First-principles data

| Crystal | Symmetry | Theory | Remark | Result |
|---|---|---|---|---|
| Li2AcBS4 | I-42m | r2SCAN | - | orientationally averaged effective hole mass (harmonic average) 0.790 mₑ |
| Cd3Zn2S3Te2 | I-4m2 | N12 | doubtful | orientationally averaged effective hole mass (harmonic average) 0.267 mₑ |
| Sr2Sb2O2Se3 | C2/m | OFR2 | - | orientationally averaged effective hole mass (harmonic average) 0.334 mₑ |
| Ga2TeSe4 | C2/m | rVV10 | - | orientationally averaged effective hole mass (harmonic average) 0.461 mₑ; GH 13.72 GPa; E_VRH 34.39 GPa; highest Gamma-point phonon wavenumber of the calculated cell 275.6 cm^-1; ν (Hill average) 0.253 |